DFT results

Compound  System  Functional  Remark  O 1s binding energy shift without final-state effects, relative to the O average in the defect-free film [eV]  Initial-state O 1s core-level shift (CLS) from the same atom's binding energy in the pristine structure [eV]
low-density a-InGaZnO4 (ρ = 4.75 g/cm³)  O atom (bonded to 4 Zn; 3.63 Å from the defect) at an O vacancy holding one H (charge +1; as H on metal; the missing O was bonded to 1 In and 2 Ga; nearest metals In at 2.0 Å, Ga at 2.7 Å, Ga at 2.9 Å, Zn at 3.2 Å and Zn at 3.3 Å)  DFT-r2SCAN  not checked against measurements; a learned potential made the glass; includes a lasting rearrangement of the glass; without the cell's charged background, about 0.2 eV higher per unit of positive charge; with the core hole its sign may differ  0.05  0.11